| formula | symmetry | case | theory | result |
|---|---|---|---|---|
| Pt2In3 | P-3m1 | Fe substituting for In (6-fold site), 11.1% Fe | DFT-r2SCAN | cell length a 4.514 Å; c 5.565 Å; ⟨d⟩ from the doped site to its 6 NNs 2.680 Å; change in cell volume per atom -2.361 % |
| Nb2Mo2S7Se | P3m1, no. 156 | - | r2SCAN+D3(BJ) | cell length a 3.264 Å; c 24.61 Å |
| La3Ag2Al7 | R-3m, no. 166 | - | DFT-r2SCAN | cell length a 5.700 Å; c 27.05 Å |
| La2ScRh4Ge3 | C222, no. 21 | Bi_Ge (8-fold site), 1 in 9 | DFT-r2SCAN | cell length a 5.961 Å; cell parameter along the b axis 5.958 Å; c 10.98 Å; ⟨d⟩ from the doped site to its 8 NNs 2.918 Å; change in cell volume per atom 2.019 % |
| Ru2Al3 | I4/mmm | Li substituting for Ru, 1 in 18 | DFT-r2SCAN | cell length a 3.077 Å; c 14.34 Å; ⟨d⟩ from the doped site to its 14 NNs 2.801 Å; change in cell volume per atom 0.378 % |
| CoPdNi | C2/m, no. 12 | - | DFT-r2SCAN | cell length a 11.07 Å; cell parameter along the b axis 2.605 Å; c 5.238 Å; D_calc 10.15 g/cm3; mean nearest-neighbour (NN) spacing 2.447 Å; conventional unit cell angle β 104.0 degrees |
| Pd5In6 | C2/m | - | DFT-r2SCAN | cell length a 8.013 Å; cell parameter along the b axis 13.57 Å; c 4.570 Å |
| TiCoPtGa | R3m, no. 160 | Al_Ga, 1 in 8 | DFT-PBEsol | cell length a 4.259 Å; c 10.41 Å; ⟨d⟩ from the doped site to its 8 NNs 2.588 Å; change in cell volume per atom -0.006 % |